DFT results

triberyllium diphosphide (P42/nmc) by r2SCAN+SOC => valence-band split-off energy 0.061 eV, valence-band spin-splitting energy 0.00 meV, valence-band spin-splitting strength α_v 0.00 eV Å, spin splitting Δ_CB 0.00 meV, conduction-band spin-splitting coefficient α 0.00 eV Å
Al2AsP (I-42d) by r2SCAN+SOC => valence-band split-off energy 0.18 eV, valence-band spin-splitting energy 0.00 meV, spin splitting Δ_CB 0.00 meV
NaYZnSe3 (P21/m) by r2SCAN+SOC => valence-band split-off energy 0.39 eV, valence-band spin-splitting energy 0.00 meV, valence-band spin-splitting strength α_v 0.00 eV Å, spin splitting Δ_CB 0.00 meV, conduction-band spin-splitting coefficient α 0.00 eV Å
KBaCoH6 (F-43m) by r2SCAN+SOC => valence-band split-off energy 0.084 eV, valence-band spin-splitting energy 0.00 meV, spin splitting Δ_CB 0.00 meV
rock-salt yttrium(III) nitride by r2SCAN+SOC => valence-band split-off energy 0.055 eV, valence-band spin-splitting energy 0.00 meV, valence-band spin-splitting strength α_v 0.00 eV Å, spin splitting Δ_CB 0.00 meV, conduction-band spin-splitting coefficient α 0.00 eV Å
LiSrLaF6 (P3) by r2SCAN+SOC => valence-band split-off energy 0.13 eV, valence-band spin-splitting energy 0.00 meV, spin splitting Δ_CB 2 meV
ZnInGaSe2S2 (P1) by r2SCAN+SOC => valence-band split-off energy 0.23 eV, valence-band spin-splitting energy 2 meV, valence-band spin-splitting strength α_v 0.13 eV Å, spin splitting Δ_CB 1 meV, conduction-band spin-splitting coefficient α 0.13 eV Å
Na3SbO3 (I-43m) by r2SCAN+SOC => valence-band split-off energy 0.021 eV, valence-band spin-splitting energy 0.00 meV, spin splitting Δ_CB 0.00 meV